Formula  Symmetry  Case  Functional  Remark  Result
V7Co  I4/mmm  (100) surface, 10.3 Å film  GGA-PBEsol  -  specific surface energy 2.87 J/m^2
CdI2-type ZrTe₂  -  barium replacing zirconium (BaZr), 1 in 9  TM  doubtful: it includes the strain energy of another functional's geometry  substitutional energy 1.49 eV
CaPt₂GeSi  No. 129  neutral platinum on the silicon site (PtSi), 30-atom cell  r²SCAN  -  average outward relaxation of the first-neighbor shell around the defect 0.221 Å; max. displacement of host atoms 0.258 Å
La₃Co₂Ni₄  No. 12  -  PBEsol+DMFT  -  long-time d-shell moment in the paramagnet (maximum over sites) 0.443 μB; largest unscreened (instantaneous) d-shell local moment 1.503 μB; quasiparticle mass enhancement 1.582
MnAu₃  -  slab cut parallel to the (100) plane, about 8 Å thick  PBEsol+DMFT  -  calculated bandgap 0.00 eV
cubic DyH₂  -  (110) surface, 3.7 Å film  GGA-PBEsol  -  work function 2.43 eV
ordered Sc₀.₅Ga₀.₅N  No. 166  (101̄0) surface, 4.5 Å film  HSE  -  conduction band minimum below the vacuum level 2.56 eV
Hf₄Zr₃C₇  No. 160  -  HSE  -  electronic density of states near the Fermi level (within about 0.4 eV) 0.106 states/eV per atom
ordered CdS₀.₅Se₀.₅  No. 115  neutral vacancy on the selenium sublattice (VSe), 32-atom cell  r²SCAN  -  calculated maximum gap around the Fermi energy 1.598 eV; calculated HOMO-LUMO energy gap ΔEHL 1.598 eV
Cu2ZnGeS2Te2  Fmm2  -  HSEsol  -  electronic density of states near the Fermi level (within about 0.4 eV) 0.035 states/eV per atom
CuInHfSe₄  No. 74  neutral vacancy on the indium sublattice (VIn), 28-atom cell, from the pure elements  DFT-LDA  doubtful: it includes the strain energy of another functional's geometry  energy of formation 3.01 eV
PbCdZn₂Se₄  No. 82  (100) surface, 12.2 Å film  HISS  doubtful: the cells may differ in a second way, such as a distortion that only some of them made, so their differences needn't come from the stated change  E_vac − E_VBM 6.01 eV
PdSn₄  No. 125  (101) surface, 8.5 Å film  HSE  -  work function 4.21 eV
Ca₃PdNi  No. 11  (010) surface, 6.2 Å film  r²SCAN  -  work function 2.75 eV
ZrAg₅  No. 123  cadmium replacing silver (CdAg) (site 3 of 3), 1 in 20  AM05  -  electronic density of states near the Fermi level (within about 0.4 eV) 0.507 states/eV per atom
Zr2Ag3PdSn2  Pn-3m  -  MACE-MPA-0 (machine-learned potential)  doubtful: the cell and its end members may not have kept one structure  ΔE_mix vs. Fm3̄m ZrPd₂Sn and Fm3̄m ZrAg₂Sn -11.37 meV atom⁻¹